WSSe, two-dimensional structure by SCAN (remark: doubtful) → electron affinity χ 4.26 eV
Pd2NiPtGe4 [Pm, #6] by PBEsol → distance from nickel to the closest atom in its first coordination shell 2.400 Å, largest Ni–ligand distance in the first coordination shell 2.526 Å
ZnAl2O4 spinel, -3% (001) biaxial strain by rigid-ion Morse (force field) → elastic strain energy 13.21 meV atom⁻¹, half-trace of the in-plane stress tensor (compression negative) -7.884 GPa
Sn3GeO8 [Immm, #71] by vdW-DF-C09 → computed E_g 0.72 eV
TiTaNbCo9 [P4mm, #99], +2% (001) biaxial strain by PBE → average volume per atom 12.0 A^3/atom
In2GaAsSb2 [Imm2, #44], +1.2% (010) biaxial strain by PBEsol → elastic strain energy 2.496 meV atom⁻¹, half-trace of the in-plane stress tensor (compression negative) 1.095 GPa
rutile TiO2 [P42/mnm, #136], +1.5% [001] uniaxial strain by HSE06 → computed E_g 3.38 eV [experiment: unstrained TiO2 (rutile, P42/mnm): band gap 3.0 eV]
SrTiO3 [P4mm, #99] by PBE (remark: doubtful) → n_e − n_o -0.101 [experiment: SrTiO3 (phase not stated): size of the birefringence 0.001 (single crystal, 99% 18O-substituted, ferroelectric, approximate low-temperature maximum, zero field, rotating analyzer)]
TiSiC2 [P63mc, #186] by PET-OMat-S+D3(BJ) (machine-learned potential) → lowest zone-centre optic mode frequency (negative when imaginary) 95.48 cm⁻¹
CuCdZn2O4 [P3m1, #156] by PBE → average volume per atom 13.3 A^3/atom
YSc2AlN4 [P2/m, #10] by GW (G0W0@PBE) → computed E_g 0.91 eV
Pb2Sc2Se5 [P-3m1, #164] by rev-vdW-DF2 → lowest zone-centre optic mode frequency (negative when imaginary) 34.22 cm⁻¹